Simulation summary

Q: What does r2SCAN give for tetragonal AlCoFe [No. 107] (lattice parameters set to FeCoGa values)?
A: The calculated VBM–CBM gap is 0.00 eV.

Q: What does r2SCAN give for Ag2Se [Cmcm] (on the lattice of Ag2S)?
A: The avg. NN distance rNN is 2.532 Å and the average of the 5 shortest interatomic distances from the Se site is 2.562 Å.